Simulation summary

formula	system	method	remark	computed gap between the doped cell's filled and empty bands (at the sampled k-points) [eV]
Ge:S (Fd-3m, 3.12 at.% substitutional, N_S = 1.4×10²¹ cm⁻³)	periodically repeated neutral dopants, lattice constants fixed at the undoped r2SCAN values, no SOC, L-point conduction band edge	HSE06 on r2SCAN geometries	not checked against measurements; a negative gap means that bands overlap; its carriers are neither clearly free nor bound	-0.199